RPBE//rev-vdW-DF2 gives CH2CH* + O* -> CH2C* + OH* on Mo (111) an E_TS − E_IS, with the reactants adsorbed separately as the initial state of 0.81 eV.
rev-vdW-DF2 predicts that CH2C(C)CH2* + O* -> CH2C(C)CH* + OH* on Ru (10-15) (remark: this method missed its lab check) has an E_TS − E_IS, with the reactants adsorbed separately as the initial state of 1.98 eV.